DFT results

Q: What does RPBE on r2SCAN+rVV10 geometries give for a lone Zn atom on free-standing graphene with a N–O alternately co-doped double vacancy (4 rim atoms substituted) (remark: not checked against measurements; a trap on the path costs more to leave; leaving the opening costs more)?
A: The penetration barrier through the sheet from the landing site is 0.00 eV.

Task: estimate the r2SCAN+rVV10 result for the reaction pyrrole → NC4H4* + H* (by N-H scission, opening one of the surface's Si-O bonds) on OH-terminated amorphous SiO2 (4.1 OH nm⁻²) (1.45 nm² surface unit cell) (remark: one patch of a glass that a learned potential made; the slab has a lower form).
Answer: Bader partial charge on the reacting Si atom in the transition-state structure 3.32 e, Bader partial charge on the reacting O atom in the transition-state structure -1.57 e, Bader partial charge on the reacting N atom in the transition-state structure -1.48 e and Bader partial charge on the reacting H atom in the transition-state structure 0.60 e

Task: estimate the r2SCAN+rVV10 result for the band of the rock of CH3 bonded to N (the highest in wavenumber of 3 such; one mode per cell) at the reacting site after the step Ge-H* + SiMe3(NMe2) → Ge-NMe2* + SiHMe3 on hydrogen-terminated germanium (100)-(2×1) with one hydrogen atom at each end of every dimer (1.3 nm² supercell) (remark: the product may have lower forms).
Answer: ν̃_harm 1252 1/cm

Task: estimate the RPBE result for an isolated H adatom on clean β-Mo2N(001) (remark: not checked against measurements).
Answer: adsorption energy relative to the free atom (negative = bound) -2.578 eV

Q: What does HSE06 give for antiperovskite Ni3CdN (after r2SCAN structural relaxation)?
A: The Sharvin conductance per unit area through the (001) plane is 0.571 ×10¹⁵ S/m², the Sharvin conductance per unit area through the (110) plane is 0.600 ×10¹⁵ S/m² and the Sharvin conductance per unit area through the (111) plane is 0.608 ×10¹⁵ S/m².

Q: What does rev-vdW-DF2 give for Ni in place of one Si atom 0.5 Å below the Si-terminated tetragonal MoSi2(112) surface (remark: this method missed its lab check on pure metals; metastable, as a structure with a displaced host atom lies lower)?
A: The energy of substituting an atom from ferromagnetic solid nickel for silicon, with the removed atom going to solid silicon is 0.23 eV and the segregation energy relative to the equivalent site 4.4 Å below the surface (negative if this site is favored) is -1.49 eV.

Q: What does HSE06-D3(BJ)//r2SCAN+rVV10 give for the reaction [C2H5O]* + MoO2Cl2 → Cl* + [C2H5O]MoO2Cl at a full inhibitor layer of ethanol (bound by EtOH + OH* → C2H5O* + H2O; 3.4 per nm²), less one molecule per cell, on amorphous WO3 with an OH density of 4.1 nm⁻², as a model of native W oxide (1.46 nm² surface unit cell) (remark: not checked against measurements; one patch of a glass that a learned potential made)?
A: The energy change of reaction from isolated reactants to adsorbed products is -0.64 eV and the reaction energy between isolated reactants and isolated products is 0.31 eV.

Q: What does r2SCAN+rVV10 give for Ge-substituted rutile TiO2 (4 Ge_Ti per 8-f.u. cell) (single SQS, zero stress, space group Cm, ideal rutile axes with a ≤ b) (remark: not checked against measurements; the cell is polar, so this may be a frozen ferroelectric's response; undoped rutile TiO2 comes out much too soft; includes local shifts around the defects)?
A: The point-charge polarization with formal ionic charges is 3.3 μC/cm2.